Calculations on CsRu2AsP in Cmcm with DFT-HSE06 yield a V/N of 24 A^3/atom.
Calculations on SnGeSe4 in C2/c with rVV10 (remark: doubtful: it relaxed to a cell whose proportions differ from the given one's by over 8%) yield a bulk modulus B_0 of 34 GPa.
With DFT (LDA), we obtain for Mg2Rh(110) surface in Cmcm (12.4 Å slab) an electronic DOS in a window of about ±0.2 eV centered on the Fermi energy of 0.410 states/eV per atom.
With PET-OMAD-S (machine-learned potential), we obtain for Cl at the S position in silver(II) sulphate in P-1 (on 1 of 6 sublattice sites) a substitutional energy of 6.0 eV.
With GAM, we obtain for the (010) surface of VTaO4 in P21/c (7.0 Å film) (remark: doubtful: it includes the strain energy of another functional's geometry) a γ_surf of 1.0 J m⁻².
With DFT-HSE06, we obtain for Sr substituting for Ba in BaTeS3 in Pnma (1 in 8) a calculated largest E_g near the Fermi energy of 2.733 eV and a calculated E_gap (HOMO-LUMO) of 2.733 eV.
Calculations on TiPtSi2(100) surface in Pmn2_1 (6.0 Å slab) with DFT-PBEsol (remark: doubtful: the reference from which the result counts may be unsound) yield a γ_surf of 1.3 J m⁻².
Calculations on Sb at the Ge position in BeHgGeSe4 in I-4 (on 1 of 5 sublattice sites) with BLYP (remark: doubtful: it includes the strain energy of another functional's geometry) yield a substitutional energy of 0.8 eV.
Calculations on potassium hexafluorophosphate(11-20) surface in R-3 (7.3 Å slab) with PET-MAD-S 1.6 (machine-learned potential) yield a γ_surf of 0.1 J m⁻².
Calculations on ZrNbAlC in P-6m2 with DFT-r2SCAN yield a cell parameter a of 3.195 Å and a c of 14.30 Å.
With DD-PBE0, we obtain for Pb3SnTe4 in Cmmm a calculated largest E_g near the Fermi energy of 0.543 eV and a calculated E_gap (HOMO-LUMO) of 0.543 eV.
Calculations on TiW3(0001) surface in R-3m (4.6 Å slab) with DFT-HSE06 (remark: doubtful: it includes the strain energy of another functional's geometry) yield a γ_surf of 3.6 J m⁻².